Simulation summary

compound	symmetry	theory	result
Gd2RuO5	P21/c, #14	r2SCAN meta-GGA	formation energy per atom -2.75 eV per atom
Al2N	Pmn21, #31	r2SCAN meta-GGA	cell volume per atom 12.5 Å3/atom